DFT results

Task: estimate the HSEsol result for LuGa2Al2 in I4/mmm.
Answer: calculated bandgap energy 0.00 eV

Q: What does PBEsol give for Ba3Fe2PbO9 in P-3m1?
A: The ΔEf is -1.94 eV/atom.

Q: What does LDA give for PbHg2S3 in Cc?
A: The hole conductivity effective mass (directional harmonic mean) is 0.715 m_0.

Task: estimate the r2SCAN result for NbRu2Zn in Fm-3m (on the lattice of WRu2Zn).
Answer: density of electronic states g(E) within roughly 0.2 eV on either side of the Fermi level 0.789 states/eV per atom, average band velocity magnitude at EF 3.857 10⁵ m/s, GH 101.0 GPa, E_VRH 269.8 GPa, c11 369.0 GPa and c12 225.2 GPa

Q: What does r2SCAN+rVV10 give for HfZr4Se5Te5 in P3m1?
A: The ΔEf is -1.29 eV/atom.

Task: estimate the r2SCAN result for mu-Nb6Fe7 in R-3m.
Answer: density of electronic states g(E) within roughly 0.4 eV on either side of the Fermi level 0.913 states/eV per atom, spin polarisation near the Fermi level 10.82 % and largest atomic spin magnetic moment 2.726 μB

Q: What does HSE06 give for L12 VRh3 (+1.6% biaxial strain in the (001) plane, other dimensions held) (remark: doubtful: the average over energy may be far from the value at the Fermi level itself, and can even change the other way)?
A: The density of electronic states g(E) within roughly 0.2 eV on either side of the Fermi level is 0.374 states/eV per atom.

Task: estimate the PET-MAD-S 1.6 (machine-learned potential) result for Fr3Bi in P63/mmc.
Answer: volume per atom 59.1 A^3/atom

Q: What does PBEsol give for Ca8Te3SeH8 in C2/m?
A: The mean distance between the calcium site and the 4 closest atoms is 2.283 Å.

Q: What does r2SCAN give for Mg2SnSiN4 in I-42m (at 1.5 GPa)?
A: The hole conductivity effective mass (directional harmonic mean) is 1.381 m_0.

Task: estimate the LDA result for CaSnS3 in Pm-3m (at 12 GPa).
Answer: volume per atom 20.9 A^3/atom

Q: What does MVS give for CoPtNiSi3 in Pmm2 (-1.2% uniaxial strain along [100])?
A: The density of electronic states g(E) within roughly 0.2 eV on either side of the Fermi level is 0.523 states/eV per atom.

Q: What does PBEsol give for InV4NiSe8 in F-43m?
A: The volume per atom is 19.7 A^3/atom.

Q: What does r2SCAN give for Zr2Au4Mg3 in C2/m (on the lattice of Zr2Au4Zn3)?
A: The average nearest-neighbor distance is 2.698 Å and the mean first-shell distance ⟨R⟩ for the Mg site is 2.978 Å.

Task: estimate the r2SCAN result for Ru3Ni5 in Cmmm (on the lattice of Fe3Ni5).
Answer: density of electronic states g(E) within roughly 0.2 eV on either side of the Fermi level 1.361 states/eV per atom

Task: estimate the r2SCAN result for Ti3InN in Pm-3m.
Answer: ΔEf -0.98 eV/atom

Task: estimate the vdW-DF-cx result for LaAuO3 in Pm-3m (remark: without LO-TO splitting).
Answer: highest optical phonon frequency at Γ 694 cm-1

Q: What does r2SCAN+rVV10 give for Pb2CdZnO2S2 in P3m1?
A: The GH is 24.20 GPa, the E_VRH is 65.23 GPa, the c11 is 105.5 GPa, the c12 is 57.24 GPa and the c13 is 54.07 GPa.

Task: estimate the PBEsol result for Ta2V3W in R-3m (+1% biaxial strain in the (11-20) plane) (remark: doubtful: the average over energy may be far from the value at the Fermi level itself, and can even change the other way).
Answer: density of electronic states g(E) within roughly 0.2 eV on either side of the Fermi level 0.563 states/eV per atom

Task: estimate the PBEsol result for Mn3CuAl4 in Pmmm (+1.2% biaxial strain in the (001) plane).
Answer: longest Cu bond length in the first coordination shell 2.967 Å and strain perpendicular to the (001) plane -0.669 %

Q: What does r2SCAN give for Mo4Rh8Co3Ni in Cm (-1% biaxial strain in the (010) plane)?
A: The net spin moment is 0.29 μB/atom.

Task: estimate the PBEsol result for Ag2Au3In in C2.
Answer: density of electronic states g(E) within roughly 0.2 eV on either side of the Fermi level 0.324 states/eV per atom

Task: estimate the mBEEF result for Fe2PtMnNi4 in P4/mmm.
Answer: density of electronic states g(E) within roughly 0.2 eV on either side of the Fermi level 0.717 states/eV per atom, spin polarisation near the Fermi level -55.51 % and largest atomic spin magnetic moment 3.493 μB

Q: What does PBEsol give for Zn2Cd2S2SeTe in Amm2?
A: The hole conductivity effective mass (directional harmonic mean) is 0.201 m_0.